formula, space group, case, theory, remark, result
GaCo2La, "R-3m, No. 166", -, DFT (r2SCAN), -, electronic density of states near the Fermi level (within about 0.2 eV) 0.565 states/eV per atom; Fermi-surface average of v_F 3.795 10⁵ m/s; spin polarization P close to the Fermi level -22.74 %; highest spin moment of any atom 1.676 μB
MoW3Te8, P-6m2, -, r2SCAN+rVV10, without LO-TO splitting, highest Γ-point phonon frequency 278 cm⁻¹
Sn2OFBr, "Cmme, No. 67", sheared by +3.6% between the [010] and [001] axes, DFT (r2SCAN), -, total (electronic + ionic) dielectric constant 40
In2AuPd, "P-3m1, No. 164", -, DFT (r2SCAN), without LO-TO splitting, highest Γ-point phonon frequency 191 cm⁻¹